First-principles data

We ran r2SCAN+rVV10 on Ra2H2Te [I4/mmm] (at T = 300 K) and found that its median free path of the heat carriers is 19 nm, its median group speed of heat-conducting phonon modes is 1.3 km s⁻¹ and its median τ of heat-carrying phonons is 15 ps.